formula & symmetry & system & theory & remark & result \\
\hline
Na$_{2}$Li$_{5}$Sn$_{4}$ & R$\bar{3}$m, rhombohedral & r2SCAN structure & r²SCAN & - & ballistic conductance per unit area across the (0001) plane 0.0480 ×10¹⁵ S/m²; ballistic conductance per unit area across the (10$\bar{1}$0) plane 0.258 ×10¹⁵ S/m²; ballistic conductance per unit area across the (11$\bar{2}$0) plane 0.259 ×10¹⁵ S/m²; ballistic conductance per unit area across the (10$\bar{1}$1) plane 0.257 ×10¹⁵ S/m² \\
MoSi2-type Ti$_{2}$Zn & I4/mmm, tetragonal & r2SCAN structure & LAK & - & ballistic conductance per unit area across the (001) plane 0.525 ×10¹⁵ S/m²; ballistic conductance per unit area across the (100) plane 0.696 ×10¹⁵ S/m²; ballistic conductance per unit area across the (110) plane 0.704 ×10¹⁵ S/m²; ballistic conductance per unit area across the (101) plane 0.685 ×10¹⁵ S/m²; ballistic conductance per unit area across the (111) plane 0.701 ×10¹⁵ S/m² \\
LuNiB$_{4}$ & Pbam, orthorhombic & r2SCAN structure, axes c < a < b & r2SCAN with spin–orbit coupling & - & ballistic conductance per unit area across the (111) plane 0.535 ×10¹⁵ S/m² \\
C11b tungsten disilicide & - & - & RPBE & not checked against measurements & ballistic conductance per unit area across the (001) plane 0.145 ×10¹⁵ S/m²; ballistic conductance per unit area across the (100) plane 0.133 ×10¹⁵ S/m²; ballistic conductance per unit area across the (110) plane 0.135 ×10¹⁵ S/m²; ballistic conductance per unit area across the (101) plane 0.152 ×10¹⁵ S/m²; ballistic conductance per unit area across the (111) plane 0.145 ×10¹⁵ S/m²; average Sharvin conductance per unit area over all plane orientations 0.153 ×10¹⁵ S/m² \\
LuNiAl$_{4}$ & Cmcm, orthorhombic & r2SCAN structure, axes a < c < b & LAK & - & ballistic conductance per unit area across the (111) plane 0.544 ×10¹⁵ S/m² \\
LaAuBi$_{2}$ & P4/nmm, tetragonal & r2SCAN structure & r2SCAN with spin–orbit coupling & without dispersion, so weakly bound layers or chains may lie too far apart & ballistic conductance per unit area across the (001) plane 0.145 ×10¹⁵ S/m²; ballistic conductance per unit area across the (100) plane 0.255 ×10¹⁵ S/m²; ballistic conductance per unit area across the (110) plane 0.243 ×10¹⁵ S/m²; ballistic conductance per unit area across the (101) plane 0.240 ×10¹⁵ S/m²; ballistic conductance per unit area across the (111) plane 0.234 ×10¹⁵ S/m² \\
HfRhGe & Pnma & r2SCAN structure, axes b < a < c & LAK & - & ballistic conductance per unit area across the (001) plane 0.481 ×10¹⁵ S/m²; ballistic conductance per unit area across the (100) plane 0.379 ×10¹⁵ S/m²; ballistic conductance per unit area across the (010) plane 0.463 ×10¹⁵ S/m²; ballistic conductance per unit area across the (110) plane 0.445 ×10¹⁵ S/m²; ballistic conductance per unit area across the (101) plane 0.443 ×10¹⁵ S/m²; ballistic conductance per unit area across the (011) plane 0.480 ×10¹⁵ S/m² \\
HfCuSi & Pnma, orthorhombic & r2SCAN structure, axes b < a < c & r2SCAN with spin–orbit coupling & - & ballistic conductance per unit area across the (111) plane 0.391 ×10¹⁵ S/m² \\